{"formula": "B3 (zinc blende) Al0.75Sc0.25N with 8.33% of the anion sites substituted by As", "case": "stress-free, one quasi-random Al36Sc12N44As4 cell", "xc": "r2SCAN+rVV10", "V/N_cation [Å3]": 23.99}
{"formula": "elementary step Al(C2H5)3* → Al(C2H5)2* + C2H5* on Al3Sc(111) (Al/Sc termination) precovered with 6.9 Cl per nm²", "case": "1.16 nm² cell", "xc": "rev-vdW-DF2", "remark": "this method missed its lab check on clean surfaces' barriers; the layer rearranges into a higher form than its reference, and a lower one may exist; it binds differently on the clean surface", "transition-state energy relative to that on the clean surface, both referenced to the gas phase [eV]": 0.85}
{"formula": "H_i in low-density a-InGaZnO4 (ρ = 5.53 g/cm³)", "case": "mean over samples", "xc": "HSE06 (relaxed in HSE06) + transition-state theory with r2SCAN prefactors", "remark": "a learned potential made the glass; the activation energy is too high, to judge by measurements", "log₁₀(D / cm² s⁻¹) in charge state +1 at 100 °C": -18.7}
{"formula": "a-In-Zn-O (cation ratio In:Zn = 1:3)", "case": "H atom (neighbours Zn at 1.65 Å (which has 4 O), Zn at 1.68 Å (3 O); nearest O at 2.53 and 2.75 Å) at an O vacancy with one H 3.7 Å away (charge -1; as H on metal; the missing O was bonded to 4 Zn; the metals nearest to the vacant site are Zn at 1.3 Å, Zn at 1.7 Å, Zn at 1.7 Å, Zn at 2.8 Å and In at 3.3 Å)", "xc": "HSE06 on r2SCAN geometries", "remark": "such values missed their lab check, which had only other elements; a learned potential made the glass; it may ionize in a larger cell; metals trap two of the electrons, and in HSE06 such forms are almost never as stable as charge +1; includes a lasting rearrangement of the glass", "²H quadrupole coupling constant C_Q [MHz]": 0.066, "EFG asymmetry parameter η": 0.43}
{"formula": "antipolar Pbca HfO2 co-doped with 6.25% Y and 6.25% Gd on the cation sublattice and charge-compensated by 3.12% vacancies on the O sublattice", "case": "stress-free, one quasi-random Hf28Y2Gd2O62 cell", "xc": "r2SCAN+rVV10", "O effective coordination number": 3.3, "d_mean(O), bond length [Å]": 2.137}
{"formula": "alpha-SnO", "sg": "P4/nmm", "case": "H–F defect pair (H_i–F_O), charge +2, C1 symmetry, local vibrational mode: the 2nd highest of 3, a bend or wag of H across its bond to O", "xc": "r2SCAN meta-GGA", "harmonic wavenumber [cm-1]": 994, "vibrational wavenumber in the harmonic approximation using a cell with 72 sites and a single k point [cm-1]": 1014, "harmonic wavenumber with deuterium substituted for the hydrogen atom of the defect [cm-1]": 711}
{"formula": "SiClN(C(CH3)(NCH(CH3)2))(CH(CH3)2)* → SiN(C(CH3)(NCH(CH3)2))(CH(CH3)2)* + Cl* on the Co/Si-terminated CoSi2(110) surface", "xc": "r2SCAN+rVV10//rev-vdW-DF2", "remark": "not checked against measurements", "ΔrE for separately adsorbed species [eV]": -0.60}
{"formula": "SiO2 on Si0.75Ge0.25(110) strained to Si", "case": "Si dangling bond (backed by three Si, a centre of the Pb family) near the interface, 0.9 Å into the Si0.75Ge0.25 from interface 1, total charge 0, reaction: Si• + NH3 → Si-NH2 + H", "xc": "LC-ωPBE", "remark": "one path at one site in one model; the bonds that change differ from those named; the released atom ends up bonded, not free; the products have a lower arrangement; not checked against measurements", "final-state energy on the reaction path, measured from the unreacted neutral dangling bond and isolated NH3 [eV]": 0.88}
{"formula": "Si(110), with one H on each top Si atom", "case": "etch step (*Si)(*SiH)2Si• + IF5(g) → (*Si)(*SiH)2SiF + IF4(g) (the dangling bond taking F from IF5), 1.25 nm² cell", "xc": "HSE06-D3(BJ)//r2SCAN+rVV10 with a ωB97M-V cluster correction", "remark": "r2SCAN+rVV10 missed its lab check on barriers; semilocal DFT tends to lower or remove radicals' barriers", "activation energy Ea with respect to the adsorbed reactant state [eV]": 0.45, "ETS (relative to separated reactants) [eV]": 0.07}
{"formula": "wurtzite GaN", "sg": "P63mc", "case": "P on N's site next to interstitial N, charge -1, C1 symmetry, atom: the defect's P, with 1 N and 3 Ga as neighbours", "xc": "r2SCAN meta-GGA", "single-atom spring constant k_max along the stiffest direction with all other atoms clamped [eV/Å²]": 35.3, "on-site IFC (intermediate axis, other atoms fixed) [eV/Å²]": 29.4, "lowest eigenvalue of the single-atom Hessian (all other atoms frozen) [eV/Å²]": 8.33}
{"formula": "non-crystalline HfO2 carrying 6.7 OH per nm² of surface", "case": "surface O atom (bonded to 2 H and Hf; donating an H bond to O; 0.1 Å below the adsorbate-free surface's top heavy atom) beside reacted SiI4 (split into I3Si (on O) and I (on Hf)), coverage 0.84 per nm²", "xc": "r2SCAN+rVV10", "remark": "one small patch, and a learned potential made the glass; other products may be lower", "shortest O–H bond length [Å]": 0.96, "maximum O–H bond length [Å]": 1.00, "d_O-Hf [Å]": 2.25, "H···A contact length of the donated hydrogen bond (A = O) [Å]": 1.66}
{"formula": "(100) germanium with a 2×1 dimer reconstruction and every dimer atom singly Cl-terminated", "case": "etch step (*Ge)2GeCl2 + H2O(g) → (*Ge)GeCl2(OH) + *GeH (H2O breaking the Ge-Ge back bond; once the site has reacted with 1 Cl2), 1.28 nm² cell", "xc": "HSE06-D3(BJ)//r2SCAN+rVV10", "remark": "r2SCAN+rVV10 missed its lab check on barriers; a higher saddle may lie on the way; includes the strain of a crowded layer; the saddle covers only a later part of the step; the saddle covers only part of the step", "activation energy of the reverse reaction [eV]": 0.71}
{"formula": "low-density amorphous SiO2 network", "case": "reaction Si-O + HCl → Si-Cl + H-O of one molecule with one Si-O bond, at one 1.62 Å bond picked as typical, with the attacked Si bonded to 4 O, and the leaving O to 2 Si at an angle of 129° to the bond", "xc": "r2SCAN on r2SCAN+rVV10 geometries", "remark": "not checked against measurements; the glass is a bond-switching model", "ΔE(free molecule + empty glass → pre-reaction complex) [eV]": -0.08}
{"formula": "vapor-phase GeH2 insertion into a bond of SiH2I2 producing GeH3SiHI2", "xc": "PBE0-D3(BJ)//ωB97X-D3(BJ)", "ΔrH(298 K) [kJ/mol]": -197.7}
{"formula": "a-In-Zn-O (cation ratio In:Zn = 2:1)", "case": "O atom (bonded to 2 In and 1 Zn; 2.88 Å from the defect) at interstitial H (charge -1; as a hydroxyl; nearest metals In at 2.4 Å, In at 2.6 Å, Zn at 2.7 Å, Zn at 2.7 Å and In at 2.8 Å)", "xc": "LAK on r2SCAN geometries", "remark": "such values missed their lab check; a learned potential made the glass; it may ionize in a larger cell; metals trap two of the electrons, and in HSE06 such forms are almost never as stable as charge +1", "nuclear quadrupole coupling constant C_Q of ¹⁷O [MHz]": 3.31}
{"formula": "single Zr adatom at an A step (with a square microfacet) of Ir(111)", "xc": "transition-state theory on PBEsol with r2SCAN+rVV10's prefactor", "remark": "the same calculation in r2SCAN+rVV10 missed its lab check on barriers", "terrace diffusion hop rate per path at 25 °C [s⁻¹]": 520000, "terrace diffusion hop rate per path at 100 °C [s⁻¹]": 1.2e+07, "terrace diffusion hop rate per path at 250 °C [s⁻¹]": 4e+08, "terrace diffusion hop rate per path at 400 °C [s⁻¹]": 2.8e+09}
{"formula": "bare (010) surface of β-Ga2O3", "case": "reaction GaCl3* + DME(g) → GaCl3(DME)* (DME = 1,2-dimethoxyethane) at a top Ga atom (originally bonded to 3 O), 1.37 nm² cell", "xc": "HSE06-D3(BJ)//r2SCAN+rVV10", "remark": "not checked against measurements; a state may be metastable; the surface is metastable, as it has a lower form", "reaction energy of ligand uptake [eV]": -0.93}
{"formula": "H_i in a-In-Zn-O (In:Zn = 1:2)", "xc": "HSE06 (relaxed in HSE06)", "remark": "a learned potential made the glass; the activation energy is too high, to judge by measurements", "sample-to-sample σ of the long-range Em referenced to the deepest site, q = +1 [eV]": 0.14}
{"formula": "amorphous 2:1:3 indium-gallium-zinc oxide", "case": "In atom (bonded to 6 O; 2.82 Å from the defect) at interstitial H (charge -1; as a hydroxyl; nearest metals Zn at 2.6 Å, Zn at 2.6 Å, In at 2.6 Å, In at 2.8 Å and In at 2.8 Å)", "xc": "r2SCAN meta-GGA", "remark": "not checked against measurements; a learned potential made the glass; it may ionize in a larger cell; metals trap two of the electrons, and in HSE06 such forms are almost never as stable as charge +1; includes a lasting rearrangement of the glass; without the cell's charged background, about 0.2 eV higher per unit of positive charge; with the core hole its sign may differ", "In 1s BE shift (initial state only) vs. mean In BE of the defect-free film [eV]": -0.30, "initial-state ΔBE(In 1s) vs. the same atom without the defect [eV]": 0.08}
{"formula": "sinoite (Si2N2O)", "case": "Cr at the Si position (CrSi), charge -2, spin 2, about C1 symmetry, nucleus: Si with 1 O at 1.64 Å and 3 N at 1.65 to 1.74 Å, 2.97 Å from the atom with the most spin", "xc": "HSE06 hybrid DFT", "remark": "the isotropic part lacks core polarization", "A_iso(²⁹Si) [MHz]": -5.03, "anisotropic HF interaction constant b for ²⁹Si (defined by A∥ = a + 2b) [MHz]": -0.50}
{"formula": "single W adatom on Mo-substituted Cu(111) (Mo in 1/4 of the top layer)", "xc": "RPBE", "remark": "not checked against measurements; a lower route may have been missed; a lower site may have been missed; the adatom is metastable, as it's lower once it enters or rearranges the surface; it may sink or react before it hops; the adatom is partly embedded, or the surface buckles under it; the added element's arrangement is assumed", "lowest hopping diffusion barrier [eV]": 0.492}
{"formula": "outward diffusion of H at the Mo(100) surface", "case": "1.3 H atoms/nm², from its most stable site up to 2.15 Å deep to that on the surface", "xc": "rev-vdW-DF2", "remark": "this method missed its lab check; rough, as the saddle is mainly a motion of other atoms", "ZPE correction to the activation energy [eV]": -0.09, "pre-exp. factor (300 °C) [s⁻¹]": 1.2e+13}
{"formula": "amorphous 4:1:1 indium-gallium-zinc oxide", "case": "In atom (neighbours O at 2.08, 2.11, 2.11 and 2.24 Å; nearest metal Ga at 2.66 Å; 3.11 Å from the defect) at an O vacancy holding one H (charge 0; as H on metal; the missing O was bonded to 3 In; nearest metals In at 1.9 Å, In at 2.3 Å, In at 2.8 Å, In at 3.1 Å and Ga at 3.1 Å)", "xc": "LAK on r2SCAN geometries", "remark": "not checked against measurements; a learned potential made the glass; the structure isn't a minimum in HSE06; the isotropic part lacks core polarization; this form is never the stable one in HSE06", "isotropic hyperfine constant A_iso of ¹¹⁵In [MHz]": 1992, "¹¹⁵In hyperfine coupling tensor principal component (smallest in magnitude) [MHz]": 1922, "¹¹⁵In HFCC (intermediate-magnitude principal component) [MHz]": 1924, "¹¹⁵In HFCC (largest-magnitude principal component) [MHz]": 2130}
{"formula": "baddeleyite (ZrO2)", "case": "Cl–C defect pair (ClO–CO), charge -2, spin 1/2, on the O site with 4 Zr at a mean 2.21 Å and the O site with 3 Zr at a mean 2.09 Å, about C1 symmetry, nucleus: O with 4 Zr at 2.11 to 2.31 Å, 2.11 Å from the atom with the most spin", "xc": "r2SCAN on HSE06 geometries", "remark": "in a test radical the isotropic part was over 25% off the all-electron value", "isotropic hyperfine parameter a for ¹⁷O [MHz]": -2.76, "anisotropic ¹⁷O hyperfine coupling constant b (A∥ = a + 2b) [MHz]": -6.16}